{"formula": "P9Se4S2", "sg": "#2", "xc": "PBEsol", "average volume per atom [A^3/atom]": 20.6}